First-principles data

1. CsSmMgCl6 in P312: DFT-HSE06 (remark: 4f levels left out) calculated electronic band gap 6.52 eV
2. Cr1 O8 P2 Rb1 in P-3: DFT-HSE06 calculated electronic band gap 0.00 eV
3. YNbIr2Sb2 in Pmn21: DFT-HSE06 calculated electronic band gap 1.21 eV
4. Li2PtS2 in Immm: DFT-HSE06 calculated electronic band gap 1.66 eV